Simulation summary

Q: What does HSE06 hybrid DFT give for platinum aluminum boride (Pt6Al2B) in No. 225 (remark: doubtful: it includes the strain energy of another functional's geometry)?
A: The ΔEf is -0.73 eV per atom.